DFT-PBEsol gives the (110) face of tetragonal Hf4CN3 (#123) (t_film = 6.8 Å) (remark: doubtful) a density of states within about 0.2 eV of the Fermi level of 0.202 states/eV per atom.
HSEsol gives the (010) surface of Ca3Ni2Ga3 (C2/m) (8.2 Å film) a density of states within about 0.2 eV of the Fermi level of 0.358 states/eV per atom.
WC predicts that Pt4Pd4Zn (I4/mmm) has a density of states within about 0.2 eV of the Fermi level of 1.185 states/eV per atom.
HISS predicts that an ultrathin sheet of monoclinic TaWO4 (#8) (layer count 2) has a density of states within about 0.2 eV of the Fermi level of 0.126 states/eV per atom.
MS-B86bl gives the (10-10) face of trigonal SrAu2AgZn2 (#164) (t_film = 3.9 Å) (remark: doubtful) a density of states within about 0.2 eV of the Fermi level of 0.237 states/eV per atom.
DFT-HSE06 gives the (101) face of tetragonal Zr5NiZn4 (#123) (t_film = 9.6 Å) a density of states within about 0.2 eV of the Fermi level of 0.578 states/eV per atom.
DFT-PBEsol predicts that the (110) surface of MgNi2Sb (Fm-3m) (4.3 Å film) (remark: doubtful) has a density of states within about 0.2 eV of the Fermi level of 0.671 states/eV per atom.
DFT-PBEsol predicts that BiSb3Te6 (Imm2) has a density of states within about 0.2 eV of the Fermi level of 0.660 states/eV per atom.